Compound & Symmetry & Functional & Result \\
\hline
Ba3 Ga1 In1 Si2 & Imm2, #44 & HSE06 hybrid DFT & calculated band-gap energy 0.00 eV \\
Cl12 Pa1 Tl6 & R-3, #148 & r2SCAN+rVV10 & first-neighbor distance r(Pa–Cl) 2.56 Å; first-neighbor distance r(Tl–Cl) 2.90 Å \\
CsCmS4 & P4/nbm & r2SCAN+rVV10 & E_form -1.41 eV per atom \\
RbBiH2F8 & P-1 & r2SCAN+rVV10 & effective mass of holes in the [110] direction 1.9 m_0; effective mass of holes in the [1−10] direction 33 m_0 \\